B_Si + H near the SiO2/Si(001) interface, depth in Si = 0.6 Å, relative to interface 1; TASK (remark: one site in one model; shallow levels aren't counted); q for all EF within the Si band gap 0.00 e
V_O near an interface of the Al-doped HfO2/SiO2/Si(001) stack, 0.5 Å into the amorphous SiO2 from interface 2, the first interface of SiO2 with HfO2; HISS (remark: one site in one model; shallow levels aren't counted); q for all EF within the Si band gap 0.00 e
(V_O + 2H) defect near the interface of Si4O5N2 with the Si(001) substrate, z = 4.7 Å into amorphous Si4O5N2, with z = 0 at interface 1; HISS (remark: one site in one model; shallow levels aren't counted; its depth differs with its charge); q for all EF within the Si band gap 0.00 e